1. LaNi2Zn5 (space group Immm), (010) surface, 10.8 Å film: HSE electronic DOS in a window of about ±0.2 eV centered on the Fermi energy 0.409 states/eV per atom
2. Fe3Al4 (space group C2/m), neutral Fe vacancy (next to 8 Al and 4 Fe), 42-atom cell: PBEsol+DMFT maximum dynamically screened moment of a d shell in the paramagnetic state 1.454 μ_B, max. instantaneous d moment 2.094 μ_B
3. Li2YO6I (space group R-3), (11-20) surface, 5.1 Å film: r²SCAN surface formation energy 1.34 J/m^2
4. BeCd3S4 (space group I-42m), (100) surface, 11.2 Å film: GGA-PBEsol computed Eg^dir 0.845 eV
5. PtPdTe2Se2 (space group P21/c): optPBE-vdW computed highest occupied to lowest unoccupied eigenvalue gap 0.000 eV
6. LuSc5Se4S4 (space group P-1): MACE-MPA-0 (machine-learned potential) bulk modulus B 55 GPa
7. rock-salt InAs (space group Fm-3m): r²SCAN+D3(BJ)-ATM electronic DOS in a window of about ±0.4 eV centered on the Fermi energy 0.530 states/eV per atom
8. tungsten ruthenium nickel silicide (W2RuNi2Si4) (space group P3m1), (11-20)-oriented surface, thickness t = 5.9 Å: r²SCAN electronic DOS in a window of about ±0.2 eV centered on the Fermi energy 0.622 states/eV per atom